Simulation summary

[ωB97M(2)//PBE0-D3(BJ)] gas-phase reaction InMe2Cl → InMeCl + Me (remark: not checked against measurements): bond-breaking enthalpy at 298 K = 266.8 kJ mol⁻¹
[ωB97M(2)//PBE0-D3(BJ)] gas-phase reaction CoEt(CO)4 → Co(CO)4 + Et (remark: far from the other functionals): bond-breaking enthalpy at 298 K = 229.0 kJ mol⁻¹
[PBE0-D3(BJ)] gas-phase reaction MnCp(CO)2(N2) → MnCp(CO)(N2) + CO (remark: this method missed its lab check): bond-breaking enthalpy at 298 K = 172.4 kJ mol⁻¹, ΔS_rxn at 298 K and 1 bar = 177 J/(mol K)
[PBE0-D3(BJ)] the gas-phase reaction BCl3(NCMe) → BCl3 + MeCN, NCMe: acetonitrile (remark: this method missed its lab check): bond-breaking enthalpy at 298 K = 39.6 kJ mol⁻¹, ΔS_rxn at 298 K and 1 bar = 148 J/(mol K)
[r2SCAN-D4//PBE0-D3(BJ)] gas-phase reaction SiMe3(NC4H8) → SiMe2(NC4H8) + Me, NC4H8: pyrrolidino: bond-breaking enthalpy at 298 K = 347.5 kJ mol⁻¹
[r2SCAN-D4//PBE0-D3(BJ)] gas-phase reaction SiEt(OMe)3 → Si(OMe)3 + Et: bond-breaking enthalpy at 298 K = 352.1 kJ mol⁻¹
[ωB97M(2)//PBE0-D3(BJ)] the gas-phase reaction SiCl4(OH2) → SiCl4 + H2O (remark: not checked against measurements; a ligand is only loosely held): bond-breaking enthalpy at 298 K = 2.8 kJ mol⁻¹
[PBE0-D3(BJ)] gas-phase reaction Sn(vinyl)4 → Sn(vinyl)3 + vinyl (remark: not checked against measurements): bond-breaking enthalpy at 298 K = 306.3 kJ mol⁻¹, ΔS_rxn at 298 K and 1 bar = 173 J/(mol K)